First-principles data

r²SCAN gives the (001) surface of Sc8Se3S4 in C2/m a surface energy of 0.63 J/m².
GGA-PBEsol gives the (0001) surface of KZr2TaON3 in R3m a surface energy of 0.51 J/m².
r2SCAN+U+rVV10 gives the (001) surface of V2W2O11 in C2/m (remark: may be polar) a surface energy of 1.92 J/m².
r²SCAN gives the (100) face of titanium tantalum nitride Ti<sub>3</sub>TaN<sub>4</sub> in Pm-3m, cubic a surface energy of 1.52 J/m².
GGA-PBEsol gives the (001) face of zirconium iridium oxide Zr<sub>24</sub>IrO<sub>47</sub> in P1, triclinic a surface energy of 1.44 J/m².
r²SCAN gives the (100) face of rubidium hafnium oxide Rb<sub>2</sub>HfO<sub>3</sub> in Cmcm, orthorhombic a surface energy of 0.45 J/m².
r2SCAN+rVV10 gives the (01-11) surface of TeS in P3121 a surface energy of 0.26 J/m².
r²SCAN predicts that the (170) surface of Pr2PdSn6 in Cmmm has a surface energy of 0.89 J/m².